Task: estimate the ωB97M-V//ωB97X-D3(BJ) result for the gas-phase dissociative electron attachment e⁻ + Co(CO)2(NO)(PMe3) → Co(CO)(NO)(PMe3)⁻ + CO (remark: not checked against measurements; spin-contaminated).
Answer: thermochemical threshold E_th(0 K) 0.55 eV

Q: What does CCSD(T)//ωB97X-D3(BJ) give for the polar dissociation of an isolated PtCl2(CO)2 molecule to PtCl(CO)2⁺ and Cl⁻ by electron impact (remark: not checked against measurements)?
A: The thermochemical threshold E_th(0 K) is 8.23 eV.

Task: estimate the PBE0-D3(BJ)//ωB97X-D3(BJ) result for the gas-phase ion-pair formation e⁻ + PH2(SMe) → PH2⁻ + SMe⁺ (rearranged) + e⁻ (remark: not checked against measurements).
Answer: thermochemical threshold E_th(0 K) 9.55 eV

Task: estimate the CCSD(T)//ωB97X-D3(BJ) result for the gas-phase dissociative electron attachment e⁻ + GaCl2(NEtMe) → GaCl(NEtMe) + Cl⁻ (remark: not checked against measurements).
Answer: thermochemical threshold E_th(0 K) 0.86 eV

Q: What does CCSD(T)//ωB97X-D3(BJ) give for gas-phase AsH3⁺ formation via e⁻ + MoO2Cl2(AsH3) → MoO2Cl2 + AsH3⁺ + 2e⁻ (remark: not checked against measurements; some of this molecule's thresholds have a large triples correction)?
A: The thermochemical threshold E_th(0 K) is 9.78 eV.

Task: estimate the PBE0-D3(BJ)//ωB97X-D3(BJ) result for the gas-phase dissociative ionization e⁻ + MnCp(CO)(N2) → MnCp(CO) + N2⁺ + 2 e⁻ (remark: not checked against measurements; a ground state's spin is unsure).
Answer: thermochemical threshold E_th(0 K) 15.96 eV

Task: estimate the r2SCAN-D4//ωB97X-D3(BJ) result for the gas-phase dissociative ionization e⁻ + Ti(tBu)(OMe)3 → Ti(tBu)(OMe)2 + OCH3⁺ (rearranged) + 2 e⁻ (remark: not checked against measurements).
Answer: thermochemical threshold E_th(0 K) 11.91 eV

Task: estimate the CCSD(T)//ωB97X-D3(BJ) result for the gas-phase dissociative electron attachment e⁻ + NbCl4(SMe) → NbCl4⁻ + SMe (remark: not checked against measurements; a large triples correction).
Answer: thermochemical threshold E_th(0 K) -0.42 eV

Q: What does r2SCAN-D4//ωB97X-D3(BJ) give for the gas-phase ion-pair formation e⁻ + MnCp(CO)2(NCMe) → MnCp(CO)(NCMe)⁻ (rearranged) + CO⁺ + e⁻ (NCMe: acetonitrile) (remark: not checked against measurements; the double hybrid and the other functionals disagree; a ground state's spin is unsure)?
A: The thermochemical threshold E_th(0 K) is 14.85 eV.

Q: What does PBE0-D3(BJ)//ωB97X-D3(BJ) give for the gas-phase dissociative ionization e⁻ + TeH(NHtBu) → Te(NHtBu) + H⁺ + 2 e⁻ (remark: not checked against measurements)?
A: The thermochemical threshold E_th(0 K) is 16.09 eV.

Q: What does PBE0-D3(BJ)//ωB97X-D3(BJ) give for the gas-phase dissociative electron attachment e⁻ + LaCl3(PMe3) → LaCl2(PMe3) + Cl⁻ (remark: not checked against measurements)?
A: The thermochemical threshold E_th(0 K) is 2.03 eV.